{"formula": "BaHF", "sg": "F-43m", "xc": "PBEsol", "ε_s": 9.2}
{"formula": "BNa3S3", "sg": "C2/c", "xc": "PBEsol", "ε_s": 12.8}
{"formula": "Al2InP3", "sg": "Pmm2", "case": "-3.6% biaxial strain in the (010) plane", "xc": "PBE", "remark": "doubtful", "ε_s": 11.4}
{"formula": "MgZnO2", "sg": "R3m", "case": "+2.4% uniaxial strain along [11-20], other dimensions held", "xc": "PBE", "ε_s": 8.2}
{"formula": "C4Ge3Si", "sg": "P-43m", "case": "+1% uniaxial strain along [001]", "xc": "PBEsol", "ε_s": 11.0}
{"formula": "O8TiZr3", "sg": "P-43m", "xc": "PBEsol", "ε_s": 31.2}
{"formula": "Nowotny–Juza CdLiP", "xc": "PBEsol", "remark": "doubtful", "ε_s": 18.3}
{"formula": "Ge2LiN3", "sg": "Cmc2_1", "case": "on the lattice of LiSi2N3", "xc": "PBEsol", "ε_s": 8.6}
{"formula": "stishovite (SiO2)", "sg": "P42/mnm", "case": "+1.2% shear strain between [100] and [001]", "xc": "LDA", "ε_s": 10.1, "experiment": "unstrained SiO2 (amorphous, silica glass): static permittivity = 3.8 (298 K)"}
{"formula": "GeZrO4", "sg": "Pc", "xc": "PBEsol", "ε_s": 17.2}
{"formula": "GeO4Si", "sg": "P-42_1m", "case": "+1.5% uniaxial strain along [001]", "xc": "PBEsol", "ε_s": 12.4}
{"formula": "GeMg4O8Si", "sg": "F-43m", "xc": "PBEsol", "ε_s": 8.2}
{"formula": "Ca2N2Zn", "sg": "I4/mmm", "case": "+2.4% biaxial strain in the (001) plane", "xc": "PBEsol", "remark": "doubtful", "ε_s": 17.4}
{"formula": "AlBN2", "sg": "R3m", "xc": "PBEsol", "ε_s": 10.1}
{"formula": "hexagonal Cl3La", "case": "-2.4% biaxial strain in the (0001) plane, other dimensions held", "xc": "PBE", "ε_s": 9.5, "experiment": "unstrained Cl3La (hexagonal, P63/m): static permittivity = 8.02 (single crystal, in the basal plane, 82 K, IR reststrahlen reflection fit)"}
{"formula": "CdO2Sn", "sg": "I4mm", "case": "on the lattice of MgSnO2", "xc": "PBE+D3(BJ)", "remark": "doubtful", "ε_s": 9.8}
{"formula": "beta-N4Si3", "case": "started as P63/m", "xc": "PBEsol", "ε_s": 8.2, "experiment": "static permittivity = 7.9 (ceramic, hot-pressed, at 10 GHz)"}
{"formula": "GaPSZn", "sg": "R3m", "case": "-0.5% biaxial strain in the (0001) plane", "xc": "PBEsol", "ε_s": 10.8}
{"formula": "PbSb2O6", "sg": "P-31m", "case": "+2.4% biaxial strain in the (10-10) plane", "xc": "r²SCAN", "ε_s": 20.8}
{"formula": "AgBF4", "sg": "Cmcm", "xc": "PBEsol", "ε_s": 5.7}
{"formula": "Al2AsP", "sg": "R3m", "xc": "PBEsol", "ε_s": 11.0}
{"formula": "CdO4Sc2", "sg": "Fd-3m", "xc": "PBEsol", "ε_s": 16.5}
{"formula": "O2SeY2", "sg": "P-3m1", "case": "-2% uniaxial strain along [0001]", "xc": "PBE", "ε_s": 14.3}
{"formula": "delafossite AgAlO2", "sg": "R-3m", "xc": "PBEsol", "ε_s": 10.6}